Simulation summary

Calculations on a substitutional Hf impurity at the Ag site (Hf_Ag) in AgC4N3 [Ima2, orthorhombic] (1-in-4 replacement) with r²SCANh yield a calculated widest gap near the Fermi level of 1.850 eV, a calculated gap between filled and empty levels of 0.777 eV, a net spin moment of the cell of 1 μB and a largest spin moment on one atom of 0.319 μB.

Calculations on a substitutional Nb impurity at the Ca site (Nb_Ca) in triclinic CaGe2O5 (with 16.7% niobium) with DD-r²SCANH (remark: doubtful: the moment doesn't fit the electron count, so bands are partly filled on this k-mesh) yield a calculated widest gap near the Fermi level of 3.116 eV, a calculated gap between filled and empty levels of 0.000 eV, a net spin moment of the cell of 2.5 μB and a largest spin moment on one atom of 1.390 μB.

With hybrid DFT (HSE06), we obtain for ordered Mg0.25Hg0.75S [P-43m, cubic] a calculated widest gap near the Fermi level of 1.334 eV and a calculated gap between filled and empty levels of 1.334 eV.

Calculations on a substitutional Pb impurity at the Si site (Pb_Si) in SiSTe [P-1, triclinic] (1-in-12 replacement) with DD-PBE0 yield a calculated widest gap near the Fermi level of 1.841 eV and a calculated gap between filled and empty levels of 1.841 eV.